1. tetragonal AgCuAl2Se4 in I-4, no. 82: LC-ωPBE bulk modulus 71 GPa
2. tetragonal Pt5Li in P4/mmm, no. 123: PBEsol bulk modulus 143 GPa
3. monoclinic SnSi3Ge3C in Cm, no. 8: PBEsol bulk modulus 87 GPa
4. MgTiZr2C in P4/mmm: PET-OMAD-S (machine-learned potential) bulk modulus 118 GPa
5. orthorhombic In3AlAs3Sb in Pmm2, no. 25: PET-MAD-S 1.6 (machine-learned potential) bulk modulus 55 GPa
6. hexagonal ZrNbN2 in P-6, no. 174: PBEsol bulk modulus 261 GPa
7. kesterite MgCu2SnSe4: PBEsol bulk modulus 60 GPa
8. orthorhombic AlB2N3 in Imm2, no. 44: PET-OMAD-S (machine-learned potential) bulk modulus 287 GPa
9. orthorhombic LuZnAl in Imma, no. 74: PBEsol bulk modulus 86 GPa
10. tetragonal B5N4Sb in I-4, no. 82: r²SCAN bulk modulus 222 GPa
11. Cs4Ca2MgZnAs4 in I-42m: HISS bulk modulus 22 GPa
12. LiSc2TaO6 in R3: MACE-MPA-0 (machine-learned potential) bulk modulus 95 GPa